Computed values

## orthorhombic nickel chromate (Cmcm)
r2SCAN+U results
magnetic moment: 0.0 μB/atom